{"formula": "zirconium hafnium nitride ZrHfN2", "sg": "R-3m", "case": "fixed YHfN2 cell", "xc": "WC", "density of states within about 0.2 eV of the Fermi level [states/eV per atom]": 0.348, "mean Fermi velocity [10⁵ m/s]": 7.381}
{"formula": "LaTi2Si2N", "sg": "I4/mmm", "xc": "DFT-HSE06", "density of states within about 0.2 eV of the Fermi level [states/eV per atom]": 0.600}